{"formula": "cubic Cu2O (cuprous oxide)", "sg": "No. 227", "xc": "HSE06", "remark": "doubtful: it includes the strain energy of another functional's geometry", "energy relative to the Pn-3m phase [meV/atom]": 72.38}